{"compound": "AlNi9Ge2", "space_group": "P4/mmm", "method": "r2SCAN meta-GGA", "L*": 86, "CIELAB red-green coordinate a*": -2, "b* (CIELAB color)": 6, "colour coordinate C* (CIELAB)": 6}
{"compound": "CuPd4Fe", "space_group": "Cmmm", "method": "r2SCAN meta-GGA", "L*": 85, "CIELAB red-green coordinate a*": 1, "b* (CIELAB color)": 2, "colour coordinate C* (CIELAB)": 2}
{"compound": "Rh3LaB2", "space_group": "P6/mmm", "method": "r2SCAN meta-GGA", "L*": 75, "CIELAB red-green coordinate a*": 6, "b* (CIELAB color)": 5, "colour coordinate C* (CIELAB)": 8}
{"compound": "MgRh3Ga2", "space_group": "P-3m1", "method": "r2SCAN meta-GGA", "L*": 76, "CIELAB red-green coordinate a*": 0.00, "b* (CIELAB color)": 0.00, "colour coordinate C* (CIELAB)": 0.00}
{"compound": "SnAg4La", "space_group": "F-43m", "method": "r2SCAN meta-GGA", "L*": 87, "CIELAB red-green coordinate a*": -1, "b* (CIELAB color)": 4, "colour coordinate C* (CIELAB)": 4}
{"compound": "Mn3Ru4Ga", "space_group": "Pmmm", "method": "r2SCAN meta-GGA", "L*": 80, "CIELAB red-green coordinate a*": 1, "b* (CIELAB color)": -2, "colour coordinate C* (CIELAB)": 3}
{"compound": "SnAg2Ca3", "space_group": "P-3m1", "method": "r2SCAN meta-GGA", "L*": 75, "CIELAB red-green coordinate a*": 8, "b* (CIELAB color)": 3, "colour coordinate C* (CIELAB)": 8}
{"compound": "Hf4GaBi", "space_group": "I422", "method": "r2SCAN meta-GGA", "L*": 73, "CIELAB red-green coordinate a*": 1, "b* (CIELAB color)": -1, "colour coordinate C* (CIELAB)": 2}
{"compound": "VPdK2Se4", "space_group": "Fddd", "method": "r2SCAN+rVV10", "L*": 60, "CIELAB red-green coordinate a*": 1, "b* (CIELAB color)": 3, "colour coordinate C* (CIELAB)": 3}
{"compound": "Al2Pu", "space_group": "Fd-3m", "method": "r2SCAN meta-GGA", "L*": 78, "CIELAB red-green coordinate a*": 4, "b* (CIELAB color)": -2, "colour coordinate C* (CIELAB)": 4}
{"compound": "Al6AuSr", "space_group": "P4/mmm", "method": "r2SCAN meta-GGA", "L*": 79, "CIELAB red-green coordinate a*": -3, "b* (CIELAB color)": -4, "colour coordinate C* (CIELAB)": 5}
{"compound": "GaCu4P10", "space_group": "R3m", "method": "r2SCAN meta-GGA", "L*": 69, "CIELAB red-green coordinate a*": 1, "b* (CIELAB color)": -1, "colour coordinate C* (CIELAB)": 1}